First-principles data

| compound | system | functional | local magnetic moment in the atomic spheres of the Rh at 15 fs [Bohr magnetons] | local magnetic moment in the atomic spheres of the Rh at 30.61 fs [Bohr magnetons] | local magnetic moment in the atomic spheres of the Rh at 44.8 fs [Bohr magnetons] | local magnetic moment in the atomic spheres of the Rh at 64.11 fs [Bohr magnetons] | local magnetic moment in the atomic spheres of the Rh at 83.07 fs [Bohr magnetons] | local magnetic moment in the atomic spheres of the Rh at 110.9 fs [Bohr magnetons] |
|---|---|---|---|---|---|---|---|---|
| bare Rh(111) | recoil ejection of Rh from the surface, kick along the outward normal to the Rh atom, which has 9 Rh-Rh bonds to the surface and is outermost, 0.75 nm² cell at 0 K, one trajectory after a recoil of 7.48 eV | r²SCAN molecular dynamics | 1.00 | 1.42 | 1.62 | 1.74 | 1.82 | 1.91 |